Simulation summary

Crystal & Symmetry & Method & Volume [Å³/atom] \\
\hline
Al$_2$GaN$_4$Sc & P3m1, #156 & PET-OMat-S (machine-learned potential) & 11.9 \\
GeSi$_5$W$_3$ & Fmm2, #42 & PET-MAD-S 1.6 (machine-learned potential) & 13.6 \\